{"formula": "gaseous Mo(NtBu)Me", "case": "name: (tert-butylimido)(methyl)molybdenum", "xc": "binary-encounter-Bethe (BEB) theory on G0W0 levels//ωB97X-D3(BJ)", "remark": "not checked against measurements", "total EI cross section (50 eV) [Å²]": 23.0, "total EI cross section (70 eV) [Å²]": 24.0, "total EI cross section (100 eV) [Å²]": 23.1, "total EI cross section (200 eV) [Å²]": 18.1, "total EI cross section (500 eV) [Å²]": 10.5, "total EI cross section (1000 eV) [Å²]": 6.35}
{"formula": "gaseous BMe(OMe)", "case": "name: methoxo(methyl)boron", "xc": "binary-encounter-Bethe (BEB) theory on G0W0 levels//ωB97X-D3(BJ)", "remark": "not checked against measurements", "total EI cross section (50 eV) [Å²]": 9.30, "total EI cross section (70 eV) [Å²]": 9.90, "total EI cross section (100 eV) [Å²]": 9.68, "total EI cross section (200 eV) [Å²]": 7.74, "total EI cross section (500 eV) [Å²]": 4.57, "total EI cross section (1000 eV) [Å²]": 2.78}
{"formula": "gaseous Cr(CO)4(N2)", "case": "name: tetracarbonyl(dinitrogen)chromium", "xc": "binary-encounter-Bethe (BEB) theory on G0W0 levels//ωB97X-D3(BJ)", "remark": "not checked against measurements", "total EI cross section (50 eV) [Å²]": 17.0, "total EI cross section (70 eV) [Å²]": 19.0, "total EI cross section (100 eV) [Å²]": 19.5, "total EI cross section (200 eV) [Å²]": 16.8, "total EI cross section (500 eV) [Å²]": 10.6, "total EI cross section (1000 eV) [Å²]": 6.61}
{"formula": "gaseous TiCl(OH)", "case": "name: chloro(hydroxo)titanium", "xc": "binary-encounter-Bethe (BEB) theory on G0W0 levels//ωB97X-D3(BJ)", "remark": "not checked against measurements", "total EI cross section (50 eV) [Å²]": 9.31, "total EI cross section (70 eV) [Å²]": 9.80, "total EI cross section (100 eV) [Å²]": 9.58, "total EI cross section (200 eV) [Å²]": 7.72, "total EI cross section (500 eV) [Å²]": 4.61, "total EI cross section (1000 eV) [Å²]": 2.82}
{"formula": "gaseous Ag(N2)", "case": "name: (dinitrogen)silver", "xc": "binary-encounter-Bethe (BEB) theory on G0W0 levels//ωB97X-D3(BJ)", "remark": "not checked against measurements", "total EI cross section (50 eV) [Å²]": 8.38, "total EI cross section (70 eV) [Å²]": 8.91, "total EI cross section (100 eV) [Å²]": 8.87, "total EI cross section (200 eV) [Å²]": 7.46, "total EI cross section (500 eV) [Å²]": 4.66, "total EI cross section (1000 eV) [Å²]": 2.90}
{"formula": "gaseous Ta(SH)4", "case": "name: tetrakis(sulfanyl)tantalum", "xc": "binary-encounter-Bethe (BEB) theory on G0W0 levels//ωB97X-D3(BJ)", "remark": "not checked against measurements", "total EI cross section (50 eV) [Å²]": 22.4, "total EI cross section (70 eV) [Å²]": 22.5, "total EI cross section (100 eV) [Å²]": 21.0, "total EI cross section (200 eV) [Å²]": 15.7, "total EI cross section (500 eV) [Å²]": 8.77, "total EI cross section (1000 eV) [Å²]": 5.21}
{"formula": "gaseous Ta(OH)2", "case": "name: dihydroxotantalum", "xc": "binary-encounter-Bethe (BEB) theory on G0W0 levels//ωB97X-D3(BJ)", "remark": "not checked against measurements; a ground state's spin is unsure", "total EI cross section (50 eV) [Å²]": 10.2, "total EI cross section (70 eV) [Å²]": 10.5, "total EI cross section (100 eV) [Å²]": 10.1, "total EI cross section (200 eV) [Å²]": 8.04, "total EI cross section (500 eV) [Å²]": 4.78, "total EI cross section (1000 eV) [Å²]": 2.92}
{"formula": "gaseous GaMe(SiMe3)", "case": "name: methyl(trimethylsilyl)gallium", "xc": "binary-encounter-Bethe (BEB) theory on G0W0 levels//ωB97X-D3(BJ)", "remark": "not checked against measurements", "total EI cross section (50 eV) [Å²]": 20.2, "total EI cross section (70 eV) [Å²]": 20.8, "total EI cross section (100 eV) [Å²]": 19.8, "total EI cross section (200 eV) [Å²]": 15.3, "total EI cross section (500 eV) [Å²]": 8.99, "total EI cross section (1000 eV) [Å²]": 5.50}
{"formula": "gaseous ZnH(NEtMe)", "case": "name: (ethylmethylamido)hydridozinc", "xc": "binary-encounter-Bethe (BEB) theory on G0W0 levels//ωB97X-D3(BJ)", "remark": "not checked against measurements", "total EI cross section (50 eV) [Å²]": 13.6, "total EI cross section (70 eV) [Å²]": 14.6, "total EI cross section (100 eV) [Å²]": 14.4, "total EI cross section (200 eV) [Å²]": 12.0, "total EI cross section (500 eV) [Å²]": 7.45, "total EI cross section (1000 eV) [Å²]": 4.67}
{"formula": "gaseous MgCl(NiPr2)", "case": "name: chloro(diisopropylamido)magnesium", "xc": "binary-encounter-Bethe (BEB) theory on Hartree-Fock orbitals with an ωB97M-V threshold", "remark": "not checked against measurements", "total EI cross section (50 eV) [Å²]": 22.4, "total EI cross section (70 eV) [Å²]": 23.6, "total EI cross section (100 eV) [Å²]": 22.8, "total EI cross section (200 eV) [Å²]": 17.9, "total EI cross section (500 eV) [Å²]": 10.4, "total EI cross section (1000 eV) [Å²]": 6.28}
{"formula": "gaseous Rh(MeCp)(C2H4)", "case": "name: (ethylene)(methylcyclopentadienyl)rhodium", "xc": "binary-encounter-Bethe (BEB) theory on G0W0 levels//ωB97X-D3(BJ)", "remark": "not checked against measurements", "total EI cross section (50 eV) [Å²]": 28.0, "total EI cross section (70 eV) [Å²]": 29.1, "total EI cross section (100 eV) [Å²]": 28.1, "total EI cross section (200 eV) [Å²]": 22.2, "total EI cross section (500 eV) [Å²]": 13.0, "total EI cross section (1000 eV) [Å²]": 7.88}
{"formula": "gaseous Cr(CO)5(NH3)", "case": "name: amminepentacarbonylchromium", "xc": "binary-encounter-Bethe (BEB) theory on Hartree-Fock orbitals with an ωB97M-V threshold", "remark": "not checked against measurements; its ionization threshold is unsure", "total EI cross section (50 eV) [Å²]": 17.0, "total EI cross section (70 eV) [Å²]": 19.2, "total EI cross section (100 eV) [Å²]": 19.8, "total EI cross section (200 eV) [Å²]": 17.2, "total EI cross section (500 eV) [Å²]": 10.9, "total EI cross section (1000 eV) [Å²]": 6.80}
{"formula": "gaseous Co(C2Me2)(CO)(NO)", "case": "name: (2-butyne)(carbonyl)(nitrosyl)cobalt", "xc": "binary-encounter-Bethe (BEB) theory on G0W0 levels//ωB97X-D3(BJ)", "remark": "not checked against measurements; spin-contaminated", "total EI cross section (50 eV) [Å²]": 18.2, "total EI cross section (70 eV) [Å²]": 20.0, "total EI cross section (100 eV) [Å²]": 20.3, "total EI cross section (200 eV) [Å²]": 17.3, "total EI cross section (500 eV) [Å²]": 10.9, "total EI cross section (1000 eV) [Å²]": 6.85}
{"formula": "gaseous BMeI", "case": "name: iodo(methyl)boron", "xc": "binary-encounter-Bethe (BEB) theory on G0W0 levels//ωB97X-D3(BJ)", "remark": "not checked against measurements", "total EI cross section (50 eV) [Å²]": 10.7, "total EI cross section (70 eV) [Å²]": 10.8, "total EI cross section (100 eV) [Å²]": 9.98, "total EI cross section (200 eV) [Å²]": 7.41, "total EI cross section (500 eV) [Å²]": 4.13, "total EI cross section (1000 eV) [Å²]": 2.45}
{"formula": "gaseous W(C2Me2)(CO)4", "case": "name: (2-butyne)tetracarbonyltungsten", "xc": "binary-encounter-Bethe (BEB) theory on G0W0 levels//ωB97X-D3(BJ)", "remark": "not checked against measurements", "total EI cross section (50 eV) [Å²]": 26.6, "total EI cross section (70 eV) [Å²]": 28.5, "total EI cross section (100 eV) [Å²]": 28.2, "total EI cross section (200 eV) [Å²]": 22.9, "total EI cross section (500 eV) [Å²]": 13.8, "total EI cross section (1000 eV) [Å²]": 8.43}
{"formula": "gaseous Bi(OH)2", "case": "name: dihydroxobismuth", "xc": "binary-encounter-Bethe (BEB) theory on G0W0 levels//ωB97X-D3(BJ)", "remark": "not checked against measurements", "total EI cross section (50 eV) [Å²]": 8.42, "total EI cross section (70 eV) [Å²]": 8.86, "total EI cross section (100 eV) [Å²]": 8.63, "total EI cross section (200 eV) [Å²]": 6.91, "total EI cross section (500 eV) [Å²]": 4.10, "total EI cross section (1000 eV) [Å²]": 2.49}
{"formula": "gaseous Hf(OEt)3", "case": "name: triethoxohafnium", "xc": "binary-encounter-Bethe (BEB) theory on G0W0 levels//ωB97X-D3(BJ)", "remark": "not checked against measurements", "total EI cross section (50 eV) [Å²]": 26.8, "total EI cross section (70 eV) [Å²]": 28.5, "total EI cross section (100 eV) [Å²]": 27.9, "total EI cross section (200 eV) [Å²]": 22.4, "total EI cross section (500 eV) [Å²]": 13.3, "total EI cross section (1000 eV) [Å²]": 8.09}
{"formula": "gaseous HfClBr2", "case": "name: dibromochlorohafnium", "xc": "binary-encounter-Bethe (BEB) theory on G0W0 levels//ωB97X-D3(BJ)", "remark": "not checked against measurements", "total EI cross section (50 eV) [Å²]": 16.0, "total EI cross section (70 eV) [Å²]": 16.2, "total EI cross section (100 eV) [Å²]": 15.2, "total EI cross section (200 eV) [Å²]": 11.5, "total EI cross section (500 eV) [Å²]": 6.48, "total EI cross section (1000 eV) [Å²]": 3.87}
{"formula": "gaseous RhCp(CNMe)", "case": "name: (cyclopentadienyl)(methyl isocyanide)rhodium", "xc": "binary-encounter-Bethe (BEB) theory on G0W0 levels//ωB97X-D3(BJ)", "remark": "not checked against measurements; a ground state's spin is unsure", "total EI cross section (50 eV) [Å²]": 27.0, "total EI cross section (70 eV) [Å²]": 28.1, "total EI cross section (100 eV) [Å²]": 27.2, "total EI cross section (200 eV) [Å²]": 21.5, "total EI cross section (500 eV) [Å²]": 12.6, "total EI cross section (1000 eV) [Å²]": 7.67}
{"formula": "gaseous GaEtCl", "case": "name: chloro(ethyl)gallium", "xc": "binary-encounter-Bethe (BEB) theory on G0W0 levels//ωB97X-D3(BJ)", "remark": "not checked against measurements", "total EI cross section (50 eV) [Å²]": 12.4, "total EI cross section (70 eV) [Å²]": 12.9, "total EI cross section (100 eV) [Å²]": 12.4, "total EI cross section (200 eV) [Å²]": 9.84, "total EI cross section (500 eV) [Å²]": 5.93, "total EI cross section (1000 eV) [Å²]": 3.68}
{"formula": "gaseous Zn(NHtBu)", "case": "name: (tert-butylamido)zinc", "xc": "binary-encounter-Bethe (BEB) theory on G0W0 levels//ωB97X-D3(BJ)", "remark": "not checked against measurements", "total EI cross section (50 eV) [Å²]": 16.5, "total EI cross section (70 eV) [Å²]": 17.5, "total EI cross section (100 eV) [Å²]": 17.2, "total EI cross section (200 eV) [Å²]": 14.1, "total EI cross section (500 eV) [Å²]": 8.66, "total EI cross section (1000 eV) [Å²]": 5.40}
{"formula": "gaseous AlMe2(OH2)", "case": "name: aquadimethylaluminium", "xc": "binary-encounter-Bethe (BEB) theory on G0W0 levels//ωB97X-D3(BJ)", "remark": "not checked against measurements", "total EI cross section (50 eV) [Å²]": 13.1, "total EI cross section (70 eV) [Å²]": 13.3, "total EI cross section (100 eV) [Å²]": 12.6, "total EI cross section (200 eV) [Å²]": 9.66, "total EI cross section (500 eV) [Å²]": 5.53, "total EI cross section (1000 eV) [Å²]": 3.32}
{"formula": "gaseous SePh2", "case": "name: diphenylselenium", "xc": "binary-encounter-Bethe (BEB) theory on G0W0 levels//ωB97X-D3(BJ)", "remark": "not checked against measurements", "total EI cross section (50 eV) [Å²]": 31.5, "total EI cross section (70 eV) [Å²]": 32.7, "total EI cross section (100 eV) [Å²]": 31.3, "total EI cross section (200 eV) [Å²]": 24.3, "total EI cross section (500 eV) [Å²]": 14.0, "total EI cross section (1000 eV) [Å²]": 8.45}
{"formula": "gaseous W(OMe)2", "case": "name: dimethoxotungsten", "xc": "binary-encounter-Bethe (BEB) theory on G0W0 levels//ωB97X-D3(BJ)", "remark": "not checked against measurements; a ground state's spin is unsure", "total EI cross section (50 eV) [Å²]": 16.0, "total EI cross section (70 eV) [Å²]": 16.6, "total EI cross section (100 eV) [Å²]": 16.1, "total EI cross section (200 eV) [Å²]": 12.8, "total EI cross section (500 eV) [Å²]": 7.55, "total EI cross section (1000 eV) [Å²]": 4.59}